Computed values

According to GGA-PBE, Sn9Rb4 in I4mm has a magnetic moment of 0.00 Bohr magnetons per atom.
According to r²SCAN, MgH5B in P21 has a magnetic moment of 0.00 Bohr magnetons per atom.
According to r2SCAN+rVV10, LiOH in P4mm has a magnetic moment of 0.00 Bohr magnetons per atom.
According to r²SCAN, RbCdBrCl2 in Imma has a magnetic moment of 0.00 Bohr magnetons per atom.